Computed values

Calculations on P-3m1 MgBr2(0001) on P63/mmc Al5C3N(0001) with r²SCAN+rVV10 with HSE06 band edges yield a valence band offset E$_{v}$(MgBr$_{2}$) − E$_{v}$(Al$_{5}$C$_{3}$N) of -3.22 eV and a conduction band offset E$_{c}$(MgBr$_{2}$) − E$_{c}$(Al$_{5}$C$_{3}$N) of -0.0656 eV.
Calculations on TiTa3 (Immm) with r2SCAN yield a formation energy per atom of 0.06 eV atom⁻¹.
Calculations on TiSi2 on BAs(110) with r²SCAN with HSE06 band edges (remark: this method failed a lab check: a barrier's change between two contacts on one III–V crystal; this method failed a lab check: a barrier's change between two nitrides or other such compounds on Si or Ge) yield a Schottky barrier height for electrons of 1.33 eV and a Schottky barrier height for holes of 0.429 eV.
Calculations on cubic Ge(110) grown on trigonal Si$_{3}$N$_{4}$(10$\bar{1}$0) with r²SCAN+rVV10 yield a work of separation of 2.20 J m-2, a shortest interatomic distance across the interface of 1.86 Å and an interface dipole of 0.0773 eV.
With r²SCAN+rVV10, we obtain for P-3m1 HfS2(0001) on F-43m BeSe(110), fit 2 a work of separation of 0.207 J m-2, a shortest interatomic distance across the interface of 3.39 Å and an interface dipole of 0.0845 eV.
Calculations on F-43m GaP(110) on I-42d CuBSe2(101) with r²SCAN+rVV10 yield a work of separation of 1.09 J m-2, a shortest interatomic distance across the interface of 2.15 Å and an interface dipole of 0.0806 eV.
With r2SCAN, we obtain for T2-Ta$_{5}$SiB$_{2}$ (I4/mcm, tetragonal) a crystallographic density D$_{x}$ of 14.22 g/cm3, an energy above the convex hull of competing phases of -37 meV/atom, a cohesion energy of 7.80 eV atom⁻¹ and a DOS at the Fermi level of 0.31 per eV per atom.
With HSE06 with r²SCAN's spin-orbit shift, we obtain for a bilayer with PbFI on top of MoSi$_{2}$N$_{4}$ a calculated E$_{g}$(MoSi$_{2}$N$_{4}$) of 2.40 eV and a calculated E$_{g}$(PbFI) of 2.77 eV.
Calculations on tetragonal LaOCl(001) grown on tetragonal BiOI(001) with r²SCAN+rVV10 yield a work of separation of 0.335 J m-2, a shortest interatomic distance across the interface of 3.83 Å and an interface dipole of 0.494 eV.
Calculations on hexagonal AuSn(10$\bar{1}$1) grown on hexagonal BeO(10$\bar{1}$0) with r²SCAN+rVV10 yield a shortest interatomic distance across the interface of 2.46 Å and an interface dipole of 0.485 eV.
With r²SCAN+rVV10, we obtain for BL CuC$_{2}$S$_{2}$O$_{6}$F$_{6}$ a work of separation of 0.170 J m-2, a shear-mode force constant per unit area of 12.3 GPa/nm and a gap between the layers' outermost nuclei of 2.38 Å.
With r²SCAN with HSE06 band edges, we obtain for Ru$_{2}$Si in contact with AlGaSb$_{2}$(110) (remark: this method failed a lab check: a barrier's change between two contacts on one III–V crystal; this method failed a lab check: a barrier's change between two nitrides or other such compounds on Si or Ge) a Schottky barrier height for electrons of 0.419 eV and a Schottky barrier height for holes of 0.429 eV.
With r²SCAN+rVV10 with HSE06 band edges, we obtain for trigonal SiTe$_{2}$(0001)/hexagonal BN(0001) (remark: this method failed a lab check: a barrier's change between two metals on one substrate) a Schottky barrier height for electrons of 3.79 eV and a Schottky barrier height for holes of 1.72 eV.
Calculations on SiO$_{2}$(101) (P4$_{1}$2$_{1}$2) grown on cubic HfO$_{2}$(111), lattice match 2 with r²SCAN+rVV10 yield a work of separation of 2.36 J m-2, a shortest interatomic distance across the interface of 1.60 Å and an interface dipole of 0.552 eV.
With r²SCAN+rVV10 with HSE06 band edges, we obtain for the CaSnO$_{3}$(001) (orthorhombic perovskite structure)/Ag(111) interface a Schottky barrier height for electrons of 0.863 eV.
With r²SCAN+rVV10, we obtain for delafossite PtCoO$_{2}$(01$\bar{1}$2) grown on orthorhombic MoO$_{3}$(100) (remark: this method failed a lab check: work of separation) a work of separation of 0.724 J m-2.
Calculations on the VSe$_{2}$/single-layer phosphorene junction with r²SCAN+rVV10 with HSE06 band edges (remark: this method failed a lab check: a barrier's change between two contacts, against spectra) yield a Schottky barrier height for electrons of 1.18 eV and a Schottky barrier height for holes of 0.336 eV.
With r²SCAN+rVV10, we obtain for hexagonal ZrB$_{2}$(0001) grown on β-Li$_{3}$Sb(111), lattice match 3 a shortest interatomic distance across the interface of 2.24 Å and an interface dipole of 3.25 eV.
With r²SCAN+rVV10, we obtain for the (211) surface of indium monosulfide (Fm$\bar{3}$m, cubic) a vacuum work function of 4.31 eV.
With r2SCAN, we obtain for Ge2 O7 Tl2 (Imma, orthorhombic) an average volume per atom of 11.2 Å³/atom.
Calculations on Fm-3m Pt(111) on R-3c RhF3(01-12) with r²SCAN+rVV10 with HSE06 band edges (remark: this method failed a lab check: a barrier's change between two metals on one substrate) yield a Schottky barrier height for electrons of 1.52 eV and a Schottky barrier height for holes of 1.68 eV.
Calculations on tetragonal ZrSiS(001) grown on orthorhombic Zn$_{2}$SnO$_{4}$(100) [spinel (110)] with r²SCAN+rVV10 (remark: this method failed a lab check: work of separation) yield a work of separation of 0.763 J m-2.
With r²SCAN+rVV10, we obtain for P42/mnm RuO2(110) on Fm-3m SrO(100) a shortest interatomic distance across the interface of 1.86 Å and an interface dipole of 2.00 eV.
Calculations on cubic NaCl(100) grown on orthorhombic Sr$_{3}$Sn$_{2}$O$_{7}$(100) with r²SCAN+rVV10 yield a work of separation of 0.923 J m-2, a shortest interatomic distance across the interface of 2.35 Å and an interface dipole of 1.18 eV.